DFT results

Formula	Space group	Case	Method	Remark	Result
am-Al₂O₃ with a surface OH concentration of 7.2 per nm²	-	O atom (bonded to S, and to Al of the surface) of intact adsorbed MeSO3H, surface concentration Γ = 0.90 nm⁻²	r2SCAN on r2SCAN+rVV10 geometries	one small patch, and a learned potential made the glass; the surface is metastable, as it has a lower form; at best metastable, as a reacted form is lower	Bader charge of O (ground state) -1.43 e; Bader charge of O (with the core hole, counting its charge) -0.81 e; adsorbate's gain of Bader electrons with the core hole (which overstates the charge transfer) 0.11
quartz (silicon dioxide)	P3₂21	vacancy–S complex (V_{Si}–S_{O}), charge +2, atom: O with 3 Si at 1.77 to 1.82 Å, 1.8 Å from the defect	r2SCAN	-	Bader charge of O (ground state) -1.65 e; change in the Bader charge of O (from the perfect crystal) -0.03 e
cubic indium sesquioxide	-	Si–Al complex (Si_{In}–Al_{In}), +1 charge state, at the In site coordinated by 6 O (2.18 Å) and the one coordinated by 6 O (2.13–2.23 Å)	r2SCAN	-	Bader charge of O (one atom 2.7 Å from the defect's centre) -1.39 e; Bader charge of O (one atom 3.2 Å from the defect's centre) -1.27 e; Bader charge of In (one atom 3.4 Å from the defect's centre) 1.93 e; Bader charge of O (one atom 3.4 Å from the defect's centre) -1.39 e; Bader charge of O (one atom 3.5 Å from the defect's centre) -1.48 e; Bader charge of O (one atom 3.6 Å from the defect's centre, the lower in value of 2 sorts there) -1.41 e
monoclinic HfO2	P21/c	In on Hf's site next to interstitial H, charge 0, atom: O with 2 Hf at 2.01 to 2.03 Å and 1 In at 2.23 Å, 2.2 Å from the defect	r2SCAN	-	Bader charge of O (ground state) -1.29 e; change in the Bader charge of O (from the perfect crystal) 0.00 e